Computed values

| Formula | Symmetry | System | Functional | Remark | Result |
|---|---|---|---|---|---|
| LaZrTe₃ | C2/m | neutral vacancy on the Zr sublattice, 30-atom simulation cell, with respect to the elemental phases | DFT (PBEsol) | - | E_form 2.5 eV |
| Ga2Al2NP3 | Cm | (010) surface, 9.1 Å film | HISS | - | electron affinity χ 4.1 eV |
| Na₂MnZrSe₄ | P2/m | neutral Zr-on-Mn antisite defect, 32-atom simulation cell, with respect to the elemental phases | DFT (PBEsol) | not the ground state | E_form -2.5 eV |
| Ba2Ga3Si | P-6m2 | (11-20) surface, 8.6 Å film | r2SCAN meta-GGA | - | work function φ 3.1 eV |
| LaRhSi₂(100) surface | P2₁/m | d_slab = 8.8 Å | OFR2 | - | D(E) averaged from about 0.2 eV below to about 0.2 eV above EF 0.477 states/eV per atom |
| Ti₆Pb₂O(10-10) surface | P-3m1 | d_slab = 5.1 Å | r2SCAN meta-GGA | - | surface energy per unit area 1.4 J/m^2 |
| Zr2Si | I4/mcm | Cr substituting for Si, 1 in 8 | HSE06 hybrid DFT | - | D(E) averaged from about 0.4 eV below to about 0.4 eV above EF 0.587 states/eV per atom |
| AgPS₄ | P-1 | neutral vacancy on the S sublattice (site 2 of 4), 36-atom simulation cell, with respect to the elemental phases | DFT-LDA | doubtful: it includes the strain energy of another functional's geometry | E_form 1.2 eV |
| ilmenite-type ZnTiO3 | R-3 | Ag substituting for Ti, 1 in 8 | vdW-DF-cx | - | total magnetization of the cell 1 μB; largest atomic spin magnetic moment 0.314 μB |
| monoclinic Ba₂CoSi₂O₇ | - | - | rev-vdW-DF2 | - | largest atomic spin magnetic moment 2.535 μB |
| Sr₂CeO₄(100) surface | Pbam | d_slab = 12.1 Å | DFT (PBEsol) | - | surface energy per unit area 1.1 J/m^2 |
| Sr₄Cu₂Al₃(110) surface | C2/m | d_slab = 7.8 Å | BEEF-vdW | doubtful: it includes the strain energy of another functional's geometry | surface energy per unit area 0.6 J/m^2 |
| Na₂Ge₂BiSbTe₆ | Cm | - | PET-MAD-S 1.6 (machine-learned potential) | - | V/N 31 Å³/atom |
| CaRhN | P42/mmc | Ir substituting for Rh, 1 in 8 | r2SCAN+SOC | - | substitutional energy -0.2 eV |
| Ba₃HfTi₂O₉ | P-3m1 | vanadium on the Ti site, sublattice concentration 1/4 | r2SCAN-L | - | total magnetization of the cell 1 μB; largest atomic spin magnetic moment 0.923 μB |
| Y2Pd2In | P4/mbm | (100) surface, 11.5 Å film | r2SCAN+SOC | - | work function φ 3.2 eV |
| ordered Hf₀.₅Ti₀.₅NbO₄ | Pmm2 | - | PBEsol+DMFT | - | largest screened d-shell local moment in the paramagnetic phase 0.164 μB; instantaneous d-shell moment (maximum over sites) 1.449 μB |
| ScAgTe₂O₈(010) surface | Cmmm | d_slab = 7.1 Å | HSEsol | - | calculated energy band gap 1.0 eV |
| Mn₂Zn₅ | - | (001) slab, approximately 10 Å in thickness, {11-23}-oriented with respect to the parent hexagonal axes | DFT-LDA | not the ground state | work function φ 3.5 eV |
| In₄NP₃(11-20) surface | P3m1 | d_slab = 6.0 Å | HSE06 hybrid DFT | - | calculated energy band gap 1.6 eV |
| MgCd3SeTe3 | Pm | - | PET-OMAD-S+D3(BJ) (machine-learned potential) | - | formation energy per atom -0.4 eV atom⁻¹ |
| AgSbTe₂(110) surface | Fd-3m | d_slab = 12.0 Å | r2SCAN meta-GGA | - | nearest-neighbor distance averaged over all atoms 2.841 Å; film thickness (nucleus to nucleus) 10.72 Å; smallest interatomic separation 2.731 Å |
| ordered In₀.₅Ga₀.₅Sb | Pm | Si on the Sb site (site 5 of 6), sublattice concentration 1/12 | r2SCAN+D3(BJ)-ATM | - | substitutional energy 0.9 eV |
| MgY₂Pd₃Al₄ | P-4m2 | neutral Kr at an interstitial site, cell size N_atoms = 30 | r2SCAN meta-GGA | - | D(E) averaged from about 0.4 eV below to about 0.4 eV above EF 0.469 states/eV per atom |
| ScPdP | Pnma | neutral Pd-on-Sc antisite defect, 24-atom simulation cell, with respect to the elemental phases | HSE06 hybrid DFT | doubtful: it includes the strain energy of another functional's geometry | E_form 3.5 eV |
| BaAu₂GaSi(100) surface | P4/nmm | d_slab = 4.5 Å | r2SCAN meta-GGA | doubtful | D(E) averaged from about 0.2 eV below to about 0.2 eV above EF 0.396 states/eV per atom |
| Co₂AlSi₂ | P-3m1 | - | PBEsol+SOC | - | D(E) averaged from about 0.4 eV below to about 0.4 eV above EF 0.333 states/eV per atom |
| Rb2NiBr4Cl2 | I4/mmm | (101) surface, 5.8 Å film | r2SCAN meta-GGA | - | surface energy per unit area 0.1 J/m^2 |
| La₂NiCu₃Si₄ | P-4m2 | Pt on the Cu site (site 1 of 3), sublattice concentration 1/9 | DFT (PBEsol) | - | D(E) averaged from about 0.4 eV below to about 0.4 eV above EF 0.385 states/eV per atom |
| MoCo₂Pt | I-4m2 | - | DFT (PBEsol) | - | lowest optical-branch frequency at the BZ center (negative for an imaginary mode) 156.4 1/cm |
| Hf₃Co₆B₃Si₂Ge | Fmm2 | - | r2SCAN meta-GGA | - | mean Ge–neighbor distance (5 nearest neighbors) 2.263 Å |
| Ag₅Ge₂O₆ | P-31m | neutral Ge-on-Ag antisite defect (10-fold site), cell size N_atoms = 39 | r2SCAN meta-GGA | - | D(E) averaged from about 0.4 eV below to about 0.4 eV above EF 0.158 states/eV per atom |